DFT results

At the DFT (r2SCAN) level, AlNiCa in #62 shows an interband ε2 (0.5 eV) of 72, an interband ε2 (0.75 eV) of 48, an interband ε2 (1 eV) of 34, an interband ε2 (1.25 eV) of 27, an interband ε2 (1.5 eV) of 22 and an interband ε2 (2 eV) of 16.

At the DFT (r2SCAN) level, Ir₄RuSc₅ in #123 shows an interband ε2 (0.5 eV) of 56, an interband ε2 (0.75 eV) of 64, an interband ε2 (1 eV) of 74, an interband ε2 (1.25 eV) of 39, an interband ε2 (1.5 eV) of 24 and an interband ε2 (2 eV) of 11.

At the r2SCAN+rVV10 level, HgIn2IBr in C2/m shows an energy above hull of 94 meV/atom, a cohesive energy of 2.21 eV/atom, a density of 6.09 g/cm³ and a formation energy with spin-orbit coupling of -0.395 eV/atom.

At the DFT (r2SCAN) level, VGa2Al8 in C2/m shows a formation energy of -0.05 eV per atom.

At the DFT (r2SCAN) level, Pt₄Pd₃Mo₂ in #12 shows a nearest neighbours (Mo–Pd) of 2.71 Å, a nearest neighbours (Pd–Pt) of 2.71 Å and a nearest neighbours (Pt–Pt) of 2.74 Å.

According to DFT (r2SCAN), Ru₂TlRb₃O₈ in #164 has a formation energy of -1.32 eV per atom.

According to DFT (r2SCAN), Ir₄NdB₄ in #86 has a field gradient Vzz (B) of 1.34 ×10²¹ V/m², a field gradient's asymmetry (B) of 0.69, a quadrupole coupling size (B) of 1.31 MHz and a highest NQR line (B) of 0.706 MHz.

At the r2SCAN+rVV10 level, Sr₃B₂Se₆ in #15 shows a nearest neighbours (B–Se) of 1.95 Å and a nearest neighbours (Sr–Se) of 3.12 Å.

According to DFT (r2SCAN), GaSc₆Te₃S₂ in #12 has an absorption of a small sphere in water (400 to 700 nm) of 19 μm²/μm³ and an absorption of a small sphere in water (700 to 1350 nm) of 8.1 μm²/μm³.

According to DFT (r2SCAN), SrNi2Ir in R3m has a colour CIELAB (L*) of 79, a colour CIELAB (a*) of 1, a colour CIELAB (b*) of 3 and a colour CIELAB (C*) of 4.

According to r2SCAN+rVV10, CsRb3Np2Te6 in C2/m has a calculated band gap of 0.00 eV.

According to DFT (r2SCAN), Al₂Ca₃N₄ in #58 has a bulk over shear modulus of 1.30, a longitudinal sound speed of 8.56 km/s, a transverse sound speed of 5.28 km/s, a mean sound speed of 5.82 km/s, a Debye temperature of 727 K and a minimum lattice thermal conductivity of 1.9 W/(m K).